{"compound": "tetragonal rutile tin dioxide", "system": "In on the Sn site, charge -1, no free-carrier scattering, averaged over directions", "method": "HSE06 (partly with r²SCAN force constants) + T-matrix and Boltzmann transport", "remark": "the same calculation in r2SCAN missed its lab check on dopants that give free carriers; the defect's scattering is probably a little low", "lattice thermal conductivity at 300 K for a defect concentration of 1 × 10¹⁷ cm⁻³ [W/mK]": 47.7, "k_L (300 K, defect conc. 1e18 cm⁻³) [W/mK]": 47.7, "lattice thermal conductivity at 300 K for a defect concentration of 1 × 10¹⁹ cm⁻³ [W/mK]": 47.4, "lattice thermal conductivity at 300 K for a defect concentration of 1 × 10²⁰ cm⁻³ [W/mK]": 44.8, "phonon thermal conductivity at 300 K and a defect density of 1 × 10²¹ cm⁻³ [W/mK]": 33.1}
{"compound": "stack of α-In2Se3-type Ga2Se3 (fourfold side up), α-In2Se3-type Ga2Se3 (fourfold side up) and α-In2Se3-type Ga2Se3 (fourfold side down) (bottom to top) in AcBbA BaCcB CaAbC stacking", "system": "sites lettered from the bottom, anions in capitals", "method": "r²SCAN+rVV10", "remark": "not checked against measurements", "lattice constant a (taken from the isolated layer and kept fixed) [Å]": 3.776, "magnitude of the electrostatic potential step across a lone α-In2Se3-type Ga2Se3 layer on this lattice [V]": 1.285}
{"compound": "amorphous MoO₃ surface bearing 4.1 OH groups per square nanometer, a model of the native oxide on Mo metal", "system": "reaction EtOH → OEt* + H* (by O-H scission; EtOH = ethanol), 1.46 nm² cell, gas at 10 Pa", "method": "transition-state theory on r²SCAN+rVV10", "remark": "this method missed its lab check on sticking probabilities; a lower path may exist; one patch of a glass that a learned potential made; with estimated vibrations", "log10(A / s⁻¹) for the reaction from the adsorbed state at 250 °C": 12.6, "log10 of the forward rate constant from the adsorbed state (s⁻¹) at 250 °C": 1.7}
{"compound": "wurtzite-type GaN with zinc substituted on 8.33% and niobium on 4.17% of the cation sites", "system": "stress-free, one quasi-random Ga42Zn4Nb2N48 cell", "method": "HSE06", "remark": "not checked against measurements", "ε_11^S (static, ⊥ c)": 9.95, "static dielectric constant parallel to c at constant strain, ε_∥^S": 11.16}
{"compound": "O interstitial in amorphous In-Ga-O (In:Ga = 3:1)", "system": "at a site where it rests at charge 0 as a peroxide ion, with O bonded to Ga at 2.03 Å, Ga at 2.03 Å, In at 2.22 Å, and O bonded to In at 2.25 Å, In at 2.29 Å", "method": "HSE06 (relaxed in HSE06)", "remark": "a learned potential made the glass; not checked against measurements, and a related check on crystals missed; one site in one model", "trap depth E_c − E_t (-1/0) [eV]": 0.25, "trap depth E_c − E_t (-2/-1) [eV]": 1.40, "trap level E_t − E_v (-2/0) [eV]": 1.58, "trap level E_t − E_v (-1/0) [eV]": 2.15, "trap level E_t − E_v (-2/-1) [eV]": 1.00}
{"compound": "rutile cell of 8 TiO₂ formula units in which hafnium replaces 1 of the titanium atoms", "system": "(110) film clamped to the lattice of IrO2, space group Imm2, the ideal rutile cell's axes a ≤ b", "method": "PBEsol on r²SCAN+rVV10 geometries", "remark": "not checked against measurements; functionals give different space groups; for one orientation of the dopants", "⟨Z*_aa⟩ of Ti [e]": 6.36, "avg. Ti Born effective charge (BEC, bb component) [e]": 6.36, "site-averaged BEC of Ti along c [e]": 6.73, "⟨Z*_aa⟩ of Hf [e]": 6.09, "avg. Hf Born effective charge (BEC, bb component) [e]": 6.09, "site-averaged BEC of Hf along c [e]": 6.80}
{"compound": "beta-silicon nitride", "system": "Ge on the N site, on the N site with 3 Si neighbours at a mean 1.74 Å, net spin 1 μB at charge 0 and 0 μB at charge -1, in a metastable form at charge 0", "method": "HSE06", "remark": "one charge is never the lowest (negative U); it has rearranged away from the named sites; such values missed their lab check", "ΔE_rel at q = 0, initial geometry q = -1 [eV]": 1.06, "ΔE_rel at q = -1, initial geometry q = 0 [eV]": 1.39}
{"compound": "clean (0001) surface of ruthenium", "system": "reaction MoCl5 → MoCl4* + Cl*, 1.01 nm² cell", "method": "r²SCAN+rVV10", "d_TS(Mo–Cl) of the bond cleaved in the reaction [Å]": 3.09, "minimum possible magnitude of the transition state's imaginary frequency [cm-1]": 118, "zero-point correction to the TS energy referenced to the separated reactants [eV]": 0.01}